Computed values

* amorphous In-Ga-O with In:Ga = 3:1, O atom (bonded to 4 In at 2.13 to 2.31 Å), non-defective cell, melt-quench realization 7: HSE06 on r2SCAN geometries (remark: such values missed their lab check; a learned potential made the glass; the sign means little, as η is near 1) nuclear quadrupole coupling constant C_Q of ¹⁷O 2.03 MHz
* amorphous In-Ga-Zn oxide (In:Ga:Zn = 5:1:3), O atom (bonded to 3 In and 1 Zn at 1.94 to 2.28 Å), defect-free, quenched sample 6: r2SCAN meta-GGA (remark: such values missed their lab check; a learned potential made the glass) nuclear quadrupole coupling constant C_Q of ¹⁷O -1.65 MHz, EFG asymmetry parameter η 0.31
* a-In–Ga–Zn–O with cation ratio In:Ga:Zn = 3:2:1, O atom (bonded to 3 In and 1 Ga at 1.86 to 2.54 Å), non-defective cell, melt-quench realization 8: r2SCAN meta-GGA (remark: such values missed their lab check; a learned potential made the glass) nuclear quadrupole coupling constant C_Q of ¹⁷O -2.97 MHz, EFG asymmetry parameter η 0.43
* a-In–Ga–Zn–O with cation ratio In:Ga:Zn = 10:1:1, O atom (bonded to 1 In, 1 Ga and 1 Zn; to 2 In, 1 Ga and 1 Zn without the defect; 2.86 Å from the defect) at interstitial H (charge -1; as a hydroxyl; nearest metals Ga at 2.7 Å, Zn at 2.7 Å, In at 2.8 Å, In at 3.0 Å and In at 3.2 Å): HSE06 on r2SCAN geometries (remark: such values missed their lab check; a learned potential made the glass; it may ionize in a larger cell; metals trap two of the electrons, and in HSE06 such forms are almost never as stable as charge +1; includes a lasting rearrangement of the glass) nuclear quadrupole coupling constant C_Q of ¹⁷O 4.90 MHz
* amorphous In-Ga-O with In:Ga = 2:1, O atom (bonded to 2 In and 1 Ga at 1.87 to 2.19 Å), non-defective cell, melt-quench realization 3: r2SCAN meta-GGA (remark: such values missed their lab check; a learned potential made the glass) nuclear quadrupole coupling constant C_Q of ¹⁷O 3.57 MHz, EFG asymmetry parameter η 0.54
* a-In–Ga–Zn–O with cation ratio In:Ga:Zn = 1:2:1, O atom (bonded to 1 In, 2 Ga and 1 Zn; 3.01 Å from the defect) at an O vacancy holding one H (charge +1; as H on metal; the missing O was bonded to 1 In and 2 Ga; nearest metals Ga at 1.9 Å, In at 2.1 Å, Ga at 2.4 Å, Zn at 2.8 Å and In at 3.6 Å): HSE06 on r2SCAN geometries (remark: such values missed their lab check; a learned potential made the glass) nuclear quadrupole coupling constant C_Q of ¹⁷O -2.03 MHz
* amorphous In-Ga oxide (In:Ga = 1:2), O atom (bonded to 3 Ga at 1.84 to 1.92 Å), defect-free, quenched sample 3: r2SCAN meta-GGA (remark: such values missed their lab check; a learned potential made the glass) nuclear quadrupole coupling constant C_Q of ¹⁷O 7.03 MHz, EFG asymmetry parameter η 0.17
* amorphous In-Ga-Zn oxide (In:Ga:Zn = 2:1:3), O atom (bonded to 1 In, 1 Ga and 2 Zn; 3.90 Å from the defect) at interstitial H (charge +1; as a hydroxyl; nearest metals In at 2.5 Å, In at 2.6 Å, Ga at 2.6 Å, Zn at 2.7 Å and In at 2.7 Å): r2SCAN meta-GGA (remark: such values missed their lab check; a learned potential made the glass) nuclear quadrupole coupling constant C_Q of ¹⁷O -2.33 MHz, EFG asymmetry parameter η 0.40